{"compound": "GaSr3N3 (0001)", "space_group": "P63/m, no. 176", "system": "13.4 Å slab", "method": "DFT (PBEsol)", "surface energy per unit area [J/m2]": 0.57}
{"compound": "diindium trisulfide (In2S3)", "space_group": "R-3c, no. 167", "system": "(0001) surface, 11.6 Å slab", "method": "WC", "remark": "doubtful: it includes the strain energy of another functional's geometry", "surface energy per unit area [J/m2]": 0.16}
{"compound": "TiCo", "space_group": "Pm-3m", "system": "(110) surface, 10.4 Å film", "method": "MACE-MPA-0 (machine-learned potential)", "surface energy per unit area [J/m2]": 1.83}
{"compound": "Al5Cu3Ru2 (100)", "space_group": "C2/m, no. 12", "system": "12.1 Å slab", "method": "DFT (PBEsol)", "surface energy per unit area [J/m2]": 2.31}
{"compound": "WGeSi (110)", "space_group": "I4mm, no. 107", "system": "7.0 Å slab", "method": "SevenNet-l3i5 (machine-learned potential)", "surface energy per unit area [J/m2]": 1.54}
{"compound": "Ca2BaF6 (10-10)", "space_group": "P-3m1, no. 164", "system": "3.5 Å slab", "method": "SevenNet-l3i5 (machine-learned potential)", "surface energy per unit area [J/m2]": 0.39}
{"compound": "fluorite-type lanthanum dihydride (110)", "space_group": "Fm-3m, no. 225", "system": "4.0 Å slab", "method": "MACE-MPA-0 (machine-learned potential)", "surface energy per unit area [J/m2]": 0.78}
{"compound": "cubic indium mononitride (110)", "system": "5.4 Å slab", "method": "AM05", "surface energy per unit area [J/m2]": 1.40}
{"compound": "Ni2LaSi (11-20)", "space_group": "R-3m, no. 166", "system": "8.0 Å slab", "method": "rVV10", "remark": "doubtful: it includes the strain energy of another functional's geometry", "surface energy per unit area [J/m2]": 1.50}
{"compound": "bromellite (beryllium monoxide)", "system": "(10-10) surface, 9.3 Å slab", "method": "SevenNet-0 (machine-learned potential)", "surface energy per unit area [J/m2]": 1.22}
{"compound": "NiPt3Si4 (010)", "space_group": "P21/m, no. 11", "system": "7.1 Å slab", "method": "r2SCAN meta-GGA", "surface energy per unit area [J/m2]": 1.64}
{"compound": "TiSc2SiO7 (010)", "space_group": "Cm, no. 8", "system": "4.3 Å slab", "method": "DFT (PBE)", "remark": "doubtful: it includes the strain energy of another functional's geometry", "surface energy per unit area [J/m2]": 1.34}